orthorhombic ordered Sn₀.₂₅Ge₀.₅Si₀.₂₅O₂ (Immm)
functional: DFT-PBE
CBM effective mass: 0.24 m₀

Ta6O13 (C2/m), +1.6% biaxial strain in the (001) plane
functional: DFT-PBE
lattice parameter along the a axis: 12.48 Å
lattice constant b: 4.128 Å
c lattice constant: 10.56 Å
volumetric mass density: 8.028 g/cm³
mean NN distance: 1.955 Å
min. Ta–1NN distance: 1.818 Å

trigonal ordered Hg₀.₅Zn₀.₅Se (P3m1), at a pressure of 3 GPa
functional: DFT-r2SCAN
lattice parameter along the a axis: 4.092 Å
c lattice constant: 27.38 Å
volumetric mass density: 7.090 g/cm³
mean NN distance: 2.481 Å
min. Hg–1NN distance: 2.589 Å
longest Hg–neighbour distance in the first coordination sphere: 2.614 Å

rhombohedral ordered Hf₀.₅Zr₀.₅O₂ (R3̄m)
functional: DFT-PBEsol
CBM effective mass: 0.83 m₀

Cs3RbLi2In2I12 (R3m)
functional: DFT-r2SCAN
mh* (harmonic average over directions): 0.963 m₀

monoclinic NiPt₅Ge₂Si₂ (Cm), -3% equibiaxial strain in (001)
functional: DFT-PBE
density of states at the Fermi energy: 0.316 states/eV per atom

hcp La (P6₃/mmc)
functional: DFT-r2SCAN
lattice parameter along the a axis: 3.823 Å
c lattice constant: 6.002 Å
volumetric mass density: 6.072 g/cm³
mean NN distance: 3.725 Å
min. La–1NN distance: 3.725 Å
longest La–neighbour distance in the first coordination sphere: 3.823 Å
experimental value: La (phase not stated): density 6200 kg/m³ (polycrystal, 100 K)

orthorhombic TiTeO₄ (Cmmm)
functional: DFT-PBEsol
volumetric mass density: 5.440 g/cm³
mean NN distance: 1.999 Å
lattice parameter along the a axis: 6.806 Å
lattice constant b: 6.819 Å
c lattice constant: 3.151 Å
mean Ti-site bond distance (CN = 6): 1.984 Å

monoclinic ScLiAs₂O₇ (C2), uniaxial strain ∥ [100]: -2.4%
functional: DFT-PBEsol
remark: doubtful
mh* (harmonic average over directions): 1.671 m₀

InSb, +1.5% equibiaxial strain in (001)
functional: DFT-r2SCAN
E_strained − E_unstrained: 2.796 meV/atom
average of the two in-plane principal stresses (tension taken as positive): 0.850 GPa

matlockite-type CaHBr, (001)-plane biaxial strain: +2%, cell clamped out of plane
functional: SevenNet-l3i5+D3(BJ) (machine-learned potential)
lowest ω_opt(Γ) (< 0 if imaginary): 76.09 1/cm

tetragonal Al₄Ni₃Pt (P4/mmm), +0.8% equibiaxial strain in (001)
functional: DFT-PBE
ε⊥ (normal to the (001) plane): -1.293 %

orthorhombic ordered Mg₀.₇₅Cd₀.₂₅F₂ (Pmmm), in the unit cell of Mg₃ZnF₈
functional: HSE06@PBE
calculated Eg (direct): 7.574 eV

LaLuO3 (P3m1)
functional: PBE+D3
elastic stiffness constant C11: 211.8 GPa
elastic stiffness constant C12: 145.1 GPa
elastic stiffness constant C13: 78.74 GPa
elastic stiffness constant C33: 115.3 GPa
elastic stiffness constant C44: 68.76 GPa

trigonal ordered W₀.₅Mo₀.₅N (P3̄m1), +1% equibiaxial strain in (0001)
functional: DFT-PBEsol
N(E) within ~0.2 eV of EF: 0.431 states/eV per atom
average electron speed at the Fermi level: 7.385 10⁵ m/s
E_strained − E_unstrained: 4.154 meV/atom
average of the two in-plane principal stresses (tension taken as positive): 6.694 GPa

defect chalcopyrite In₂ZnTe₄, +0.5% equibiaxial strain in (001)
functional: DFT (LDA)
calculated bandgap: 0.84 eV
experimental value: unstrained In2ZnTe4 (I-4): band gap 1.4 eV (indirect, photoconductivity)